First-principles data

1. tetragonal Mn1 Pd3 Zn2 (space group P4/mmm, tetragonal): r²SCAN magnetization M 0.00 Bohr magnetons per atom
2. AgTi2Se4 (space group P2/m): r²SCAN magnetization M 0.00 Bohr magnetons per atom
3. Cd3VCl8 (space group R-3m): r²SCAN+U+rVV10 magnetization M 0.00 Bohr magnetons per atom
4. rhombohedral Ag2 I6 Tc1 (space group R-3, rhombohedral): r²SCAN+rVV10 magnetization M 0.00 Bohr magnetons per atom
5. orthorhombic Fe2 La1 N1 P1 (space group Cmcm, orthorhombic): r²SCAN magnetization M 0.00 Bohr magnetons per atom
6. monoclinic Am1 O7 Ta2 (space group C2/m, monoclinic): r²SCAN magnetization M 0.50 Bohr magnetons per atom
7. tetragonal Ge3 Mn1 Ru4 (space group I4/mmm, tetragonal): r²SCAN magnetization M 0.00 Bohr magnetons per atom
8. tetragonal Sc1 Ti2 V1 (space group P4/mmm, tetragonal): r²SCAN magnetization M 0.03 Bohr magnetons per atom
9. Cs4PuBr6 (space group Cmce): r²SCAN+U magnetization M 0.55 Bohr magnetons per atom
10. LaRu3Ga2 (space group P6/mmm): r²SCAN magnetization M 0.39 Bohr magnetons per atom
11. triclinic Li7 O12 Ti5 (space group P1, triclinic): r²SCAN+U magnetization M 0.12 Bohr magnetons per atom
12. rhombohedral Co1 Mg1 Sb1 (space group R-3m, rhombohedral): r²SCAN magnetization M 0.00 Bohr magnetons per atom
13. Cu3Au-type Ni3In: r²SCAN magnetization M 0.23 Bohr magnetons per atom
14. cubic Laves phase EuAl2: r²SCAN magnetization M 0.00 Bohr magnetons per atom
15. monoclinic Mn3 O16 P4 Sb1 (space group Pm, monoclinic): r²SCAN+U magnetization M 0.00 Bohr magnetons per atom
16. Ag2NbVS4 (space group P-6m2): r²SCAN magnetization M 0.00 Bohr magnetons per atom